Computed values

Crystal; Case; Functional; Remark; ⁶⁷Zn NMR quadrupolar coupling parameter C_Q [MHz]
low-density amorphous structure of InGaZnO4 at 5.24 grams per cubic centimetre; "Zn atom (bonded to 4 O; 3.69 Å from the defect) at interstitial H (charge -1; as H on metal; nearest metals In at 1.8 Å, In at 2.9 Å, Zn at 3.3 Å, In at 3.4 Å and Zn at 3.5 Å)"; HSE06 on r2SCAN geometries; "such values missed their lab check; a learned potential made the glass; usually not the lowest form at this charge"; 20.8